Calculated properties

We ran HSE06 on BaLa3Mn4O12 [Im-3m] and found that its max abs(m) in Mn atomic spheres is 3.32 μ_B.
When BaSrAuGa [Amm2] is calculated with r²SCAN, the electronic density of states at the Fermi level N(EF) is 0.78 per eV per atom.